r²SCAN predicts that Ga$_2$AlBN$_4$ (space group P-42m, no. 111) has a hole effective mass (harmonic mean over directions) of 0.603 m0.
rev-vdW-DF2 predicts that Mg$_3$Sn$_2$Te$_5$ (space group C2/m, no. 12) has a calculated E$_g$ (direct) of 0.884 eV.
GGA-PBEsol predicts that K4Li4SeSTe2 (space group I4mm) (remark: doubtful) has a hole effective mass (harmonic mean over directions) of 0.883 m0.
HSE gives ZnAl$_4$Sb$_4$S (space group R3m, no. 160) (+2.25% shear strain between [0001] and [1-100]) a calculated E$_g$ (direct) of 1.083 eV, a strain energy per atom of 1.194 meV/atom and a τ$_{shear}$ of 0.609 GPa.
r²SCAN+D3(BJ) predicts that SnPtS$_2$Te$_2$ (space group P3m1, no. 156) (+1% biaxial strain in the (0001) plane) has a lowest optical phonon frequency at Γ (imaginary shown as negative) of 26.15 cm^-1.
AM05 predicts that NiZnGa (space group Pmmm) (remark: doubtful: it includes the strain energy of another functional's geometry) has a heat of formation of -0.28 eV atom⁻¹.
PET-OMAD-S+D3(BJ) (machine-learned potential) gives HfZrTiS6 (space group Cm, monoclinic) (+2.4% uniaxial deformation along [010]) (remark: without LO-TO splitting) a maximum zone-center phonon frequency (no LO-TO splitting) of 351 cm^-1.
MACE-MPA-0 (machine-learned potential) predicts that CdAlSbS (space group R3m, no. 160) has a V/N of 27.9 Å3/atom.
DFT-LDA predicts that Ge$_5$SSe$_3$Te (space group R3m, no. 160) (remark: doubtful: it relaxed to a cell whose proportions differ from the given one's by over 8%) has a V/N of 22.2 Å3/atom.
r²SCAN predicts that C49 TiSi2 (space group Cmcm) (+2% biaxial strain in the (100) plane) has a D(E) averaged from about 0.2 eV below to about 0.2 eV above E$_F$ of 0.252 states/eV per atom, a strain energy per atom of 9.281 meV/atom and an average of the two in-plane principal stresses (tension taken as positive) of 5.117 GPa.
r²SCAN gives Zr$_4$Pt$_4$PbGeSn$_2$ (space group Cm, no. 8) a heat of formation of -1.07 eV atom⁻¹.
PET-OMAD-S (machine-learned potential) predicts that Cs$_2$SCl$_6$ (space group Fm-3m, no. 225) has an incompressibility of 12 GPa.
GGA-PBEsol predicts that TiMnRhSn (space group F-43m, no. 216) has a V/N of 14.4 Å3/atom.
GGA-PBEsol gives HfTaCd (space group P4/nmm, no. 129) a second-order elastic constant C$_{33}$ of 116.2 GPa, a second-order elastic constant C$_{44}$ of 71.86 GPa, a free-carrier plasma energy averaged over all directions of 3.991 eV, an intraband plasma frequency ω$_p$ (E ∥ ab) of 4.461 eV, a c-axis unscreened plasma energy of 2.828 eV and a direction-averaged ρλ of 14.12 10⁻¹⁶ Ω m².
HSE predicts that ScHfMo$_4$ (space group F-43m, no. 216) (at 10 GPa) has a calculated VBM–CBM gap of 0.00 eV.
EAM (force field) predicts that FeSi-type PtAl (+1.5% shear strain between [110] and [001]) (remark: without LO-TO splitting) has a maximum zone-center phonon frequency (no LO-TO splitting) of 310 cm^-1.